DFT results

Crystal; Space group; System; Functional; Result
Ag₅Li₃Si₄P₈; P2, no. 3; temperature: 300; r²SCAN; κL along c at 300 K (r2SCAN-BTE) 0.94 W/mK
BeCu₂GeS₄; I-42m, no. 121; -; HSE06; computed minimum direct energy gap 1.62 eV
Li2SrPbV2O8; Pc; -; r²SCAN; ΔHf -2.6 eV per atom
V2O5; Fdd2; -; r²SCAN; magnetization M 0.0 μB per atom
Ca₂GeSi₃; Imm2, no. 44; -; r²SCAN; "Ep,mid/Ep,max of the three principal plasma energies 0.96; integrated solar absorptance A_sol of an optically flat surface 41 %; visible light transmittance of a film 10 nm thick 40 %; LSPR quality factor −ε′/ε″ (λ = 555 nm) 0.00; reflectance R at λ = 555 nm 43 %; absolute reflectance anisotropy between polarizations at 555 nm 5 points"
Bi2Rh2O7; Fd-3m; -; SCAN; atomic volume 12 A^3/atom
SrBr₂; P4/n, no. 85; temperature: 300; Boltzmann equation in PET-MAD, on a structure that the potential relaxed and DFT didn't; MLIP-predicted mean relative line width of the phonon modes at 300 K from the Peierls-Boltzmann equation 8.80 %
NbZnMgLaN₄; I-4, no. 82; -; r²SCAN; "theoretical density 5.71 g/cm3; formation energy with respect to competing phases 29 meV per atom; crystal binding energy relative to isolated atoms 5.17 eV per atom"